Task: estimate the HISS result for a (010)-oriented surface of orthorhombic Sc2Se3 [Fddd, #70] (8.0 Å thick film).
Answer: E_vac − E_VBM 6.12 eV

Task: estimate the hybrid DFT (HSE06) result for a (010)-oriented surface of orthorhombic SnAg2Te3 [Fdd2, #43] (20.3 Å thick film).
Answer: E_vac − E_VBM 5.35 eV

Q: What does HISS give for a (010)-oriented surface of monoclinic Zn2SrCs2S4 [C2/m, #12] (8.1 Å thick film)?
A: The E_vac − E_VBM is 5.10 eV.

Q: What does HSEsol give for a (110)-oriented surface of monoclinic Sr5N2Se2 [C2/m, #12] (9.2 Å thick film)?
A: The E_vac − E_VBM is 4.09 eV.

Q: What does hybrid DFT (HSE06) give for a (110)-oriented surface of tetragonal AuKC2 [P4/mmm, #123] (9.0 Å thick film)?
A: The E_vac − E_VBM is 5.51 eV.

Q: What does BEEF-vdW give for the (010) surface of CdZnS2 [Pmc21] (6.9 Å film)?
A: The E_vac − E_VBM is 6.17 eV.

Q: What does HLE16 give for a two-dimensional crystal of monoclinic SbS2 [C2/m, #12] (number of layers: 1)?
A: The E_vac − E_VBM is 6.93 eV.

Q: What does HSE06+D3 give for a two-dimensional crystal of rhombohedral As2SSe2 [R-3m, #166] (number of layers: 1)?
A: The E_vac − E_VBM is 5.60 eV.

Task: estimate the DFT (r2SCAN) result for the (11-20) surface of MgCdZn2Te4 [P3m1] (11.0 Å film).
Answer: E_vac − E_VBM 5.69 eV

Task: estimate the N12 result for a (110)-oriented surface of monoclinic GaNa4I5 [C2/m, #12] (8.6 Å thick film).
Answer: E_vac − E_VBM 5.17 eV

Task: estimate the DFT (r2SCAN) result for a (010)-oriented surface of monoclinic ordered Mg0.5Cd0.5S0.5Se0.5 [Pm, #6] (6.2 Å thick film).
Answer: E_vac − E_VBM 6.20 eV

Task: estimate the GAM result for a (10-10)-oriented surface of trigonal AlGa2As3 [P31m, #157] (12.0 Å thick film).
Answer: E_vac − E_VBM 5.04 eV